Calculated properties

rhombohedral Al5N2P2Sb in R3m (keeping the Ga5N2P2Sb lattice) was studied in r²SCAN+SOC (remark: doubtful), where its electronic density of states near the Fermi level (within about 0.2 eV) equals 0.139 states/eV per atom.
Within HISS, tetragonal intermetallic V2MnIr3 in P4/mmm (remark: doubtful) is found to have a V/N of 14.0 Å^3/atom.
hexagonal intermetallic Hf4Al3 in P6/mmm was studied in r2SCAN (remark: doubtful: two programs disagree under PBEsol), where its c-axis electron-phonon resistivity at 300 K equals 12.67 μΩ cm and its dimensionless electron–phonon coupling λel-ph equals 0.204.
Within PET-OMat-S (machine-learned potential), cubic NiTaF6 (nickel tantalum fluoride) in Fm-3m (remark: doubtful: the cell is unstable against strain in DFT) is found to have a bulk modulus of 42 GPa.
Within LDA, Ti4Ta4Se3S in I4mm (remark: doubtful: it includes the strain energy of another functional's geometry) is found to have an energy of mixing ΔE_mix (reference states: TiTaSe and TiTaS, both in space group P4/nmm) of 3.382 meV/atom.
Within HSE06, Ag2CdHfSe2Te2 in Fmm2 is found to have a theoretical band gap of 1.43 eV.
Ca4N2ClI in R-3m was studied in SevenNet-l3i5 (machine-learned potential) (remark: without LO-TO splitting), where its top zone-centre optical mode equals 402 cm^-1.
monoclinic intermetallic HfNb5 in C2/m was studied in r2SCAN, where its mass per unit volume equals 9.549 g/cm³, its mean nearest-neighbor separation equals 2.830 Å, its unit-cell edge length a equals 10.06 Å, its b lattice parameter equals 4.651 Å, its c equals 5.902 Å and its cell angle beta (conventional cell) equals 125.9 deg.
Within PET-OMat-S (machine-learned potential), ZnCd3SSe2Te in Cm (+1% uniaxial strain along [010]) is found to have an E_strain of 0.420 meV/atom and a uniaxial tensile stress (negative in compression) of 0.465 GPa.
Within r2SCAN, trigonal Cs2AgRhCl6 (cesium silver rhodium chloride) in P-3m1 is found to have a V/N of 29.5 Å^3/atom.
Within r2SCAN, tetragonal AgMg2AlSe4 (silver magnesium aluminum selenide) in I-42m is found to have a formation energy per atom of -1.11 eV/atom.
rhombohedral KLu2NbO6 (potassium lutetium niobium oxide) in R3 was studied in r2SCAN (remark: doubtful), where its electron effective mass m* equals 3.67 m_0.